Calculated properties

According to r2SCAN+rVV10, an unsupported 8-cation-layer ZrO2 (011) slab cleaved from the monoclinic P21/c phase (with 1 HF taken up on each face per 38 Å² cell) (remark: not checked against measurements; sensitive to the arrangement of H) has an unsigned vacuum potential jump ΔV_vac between opposite faces of 0.00 eV and an IE shift vs. bare film (from bulk E_v, avg. of both faces) of 1.29 eV.

At the PBEsol on r2SCAN+rVV10 geometries level, a free-standing (110) film of 8 cation layers cut from polar orthorhombic (Pca21) Hf0.5Zr0.5O2 (polar axis c, Hf and Zr in alternate planes, with 1 × (O replaced by NH) on each face per 37 Å² cell) (remark: not checked against measurements; sensitive to the arrangement of H) shows an unsigned vacuum potential jump ΔV_vac between opposite faces of 0.01 eV.